Computed values

CrNaO₄Rb in I4̄ by r²SCAN -> density 2.87 g/cm³, energy above competing phases 58 meV/atom, cohesive energy 4.44 eV/atom
SrLuCuTe3 in Cmcm by HSE -> computed least direct gap 1.58 eV, density 6.69 g/cm³, energy above competing phases -15 meV/atom
C₃Ca₂ in Cmce by r²SCAN -> net moment 0.00 μB per atom
HLiO in P1 by r²SCAN -> net moment 0.00 μB per atom
CdFeBr4 in R-3m by r²SCAN+rVV10 -> energy of formation -0.86 eV per atom
Al₃BLa in I4mm by GGA-PBE -> net moment 0.00 μB per atom
Ge₂Mn₃ in C2/m by r²SCAN -> volume 16.3 Å³ per atom
CoSb₂Zr₆ in P6̄2m by GGA-PBE -> density 7.36 g/cm³, energy above competing phases -57 meV/atom, cohesive energy 5.87 eV/atom, states at Fermi level 0.75 per eV per atom
BeOsTa in P6̄2m by r²SCAN -> volume 14.1 Å³ per atom
Cr₄K₂O₁₃ in C2, spin polarization neglected by r²SCAN -> density 2.45 g/cm³, cohesive energy 4.61 eV/atom [expt.: Cr4K2O13 (Pc): density = 2.66 g/cm³ (X-ray density, X-ray diffraction)]
Ga₄MgMn₆Sn₂ in P6/mmm by r²SCAN -> density 6.70 g/cm³, cohesive energy 3.13 eV/atom, states at Fermi level 0.407 per eV per atom
S₄TaTl₃ in P4̄3m by r²SCAN -> density 5.33 g/cm³, energy above competing phases 140 meV/atom, cohesive energy 3.93 eV/atom
AgIn₃Sb₂Te₂ in Cm by r²SCAN+rVV10 -> shear modulus 16 GPa, Young's modulus 43 GPa
HgMnO₃ in Pnma by r²SCAN+U -> net moment 0.60 μB per atom
zinc-blende BrCu by HSEsol -> computed band gap 2.08 eV [expt.: band gap = 3.05 eV (zinc blende, 298 K)]
Li₂S₄SnSr in I4̄2m, gap: HSE06, wavelength: 589, thickness: 500 by PBE with spin-orbit coupling, by independent particles and with the shift to HSE06's gap -> electronic permittivity by independent particles with spin-orbit coupling 5.05